{"formula": "Na2LiSb", "sg": "#225", "xc": "PBEsol", "remark": "doubtful: the cell and its end members may not have kept one structure", "mixing energy relative to Li3Sb and Na3Sb in the Fm-3m structure [meV atom⁻¹]": 107.2}
{"formula": "Na5LiSb2", "sg": "#123", "xc": "r²SCAN+D4", "remark": "doubtful: it includes the strain energy of another functional's geometry", "mixing energy relative to Li3Sb and Na3Sb in the Fm-3m structure [meV atom⁻¹]": 54.20}